Compound & System & Method & Remark & Peak value of the total electron ionisation cross-section Q_ion [Å²] & Peak position of the electron-impact ionization cross section [eV] \\
\hline
gaseous IrFCl2 & name: dichlorofluoroiridium & binary-encounter-Bethe (BEB) theory on Hartree-Fock orbitals with an ωB97M-V threshold & not checked against measurements; Hartree-Fock's electronic state may differ from DFT's & 11.1 & 84 \\
gaseous SiFCl2I & name: dichlorofluoroiodosilane & binary-encounter-Bethe (BEB) theory on Hartree-Fock orbitals with an ωB97M-V threshold & not checked against measurements & 13.8 & 70 \\
gaseous Mo(NtBu)H2 & name: (tert-butylimido)dihydridomolybdenum & binary-encounter-Bethe (BEB) theory on Hartree-Fock orbitals with an ωB97M-V threshold & not checked against measurements; Hartree-Fock's electronic state may differ from DFT's & 17.6 & 74 \\
gaseous Se(OEt) & name: ethoxoselenium & binary-encounter-Bethe (BEB) theory on Hartree-Fock orbitals with an ωB97M-V threshold & not checked against measurements & 10.5 & 74 \\
gaseous Pt(CO)3(PH3) & name: tricarbonyl(phosphine)platinum & binary-encounter-Bethe (BEB) theory on Hartree-Fock orbitals with an ωB97M-V threshold & not checked against measurements; Hartree-Fock's electronic state may differ from DFT's & 17.5 & 84 \\